First-principles data

Compound & Symmetry & Method & Computed band gap [eV] \\
\hline
RbNaMgO2 & C2/c, #15 & DFT-LDA & 2.63 \\